Simulation summary

Task: estimate the PBEsol+SOC result for Ni1 Os2 W1 [P4/mmm] (on the lattice of WFe2Ni).
Answer: D(E) averaged from about 0.2 eV below to about 0.2 eV above E_F 0.390 states/eV per atom and highest spin moment of any atom 0.000 μB

Task: estimate the OFR2 result for Ag6 Ca1 La2 [P6/mmm] (-2.4% uniaxial strain along [11-20]).
Answer: D(E) averaged from about 0.2 eV below to about 0.2 eV above E_F 0.712 states/eV per atom

Task: estimate the r2SCAN meta-GGA result for LaPtNiIn2 [P4/nmm] (on the lattice of LaPtPdIn2) (remark: doubtful).
Answer: D(E) averaged from about 0.2 eV below to about 0.2 eV above E_F 0.677 states/eV per atom

Q: What does DFT (PBEsol) give for Ir7 Ni1 [Fm-3m]?
A: The D(E) averaged from about 0.2 eV below to about 0.2 eV above E_F is 1.106 states/eV per atom, the spin polarisation in the vicinity of the Fermi level is 2.23 %, the Voigt–Reuss–Hill shear modulus is 210.4 GPa, the E_VRH is 529.4 GPa, the elastic tensor component C11 is 575.5 GPa and the elastic tensor component C12 is 258.7 GPa.

Q: What does r2SCAN-L give for TiMoCo3Pt3 [P-4m2] (-2.25% biaxial strain in the (001) plane)?
A: The D(E) averaged from about 0.2 eV below to about 0.2 eV above E_F is 0.784 states/eV per atom, the spin polarisation in the vicinity of the Fermi level is -35.71 % and the highest spin moment of any atom is 1.534 μB.

Task: estimate the DFT (PBEsol) result for Al5 Ir3 Pt2 [P4/mmm] (+2% biaxial strain in the (001) plane, other dimensions held).
Answer: D(E) averaged from about 0.2 eV below to about 0.2 eV above E_F 0.267 states/eV per atom, E_strain 15.94 meV atom⁻¹ and direction-averaged in-plane stress σ_ip (positive for tension) 9.014 GPa

Q: What does rev-vdW-DF2 give for Hg1 Lu1 Sn2 [P4/nmm]?
A: The D(E) averaged from about 0.2 eV below to about 0.2 eV above E_F is 0.463 states/eV per atom.

Q: What does DFT-LDA give for C1 Co1 Mn2 Zn1 [P4/mmm]?
A: The D(E) averaged from about 0.2 eV below to about 0.2 eV above E_F is 0.941 states/eV per atom, the spin polarisation in the vicinity of the Fermi level is -8.28 % and the highest spin moment of any atom is 1.471 μB.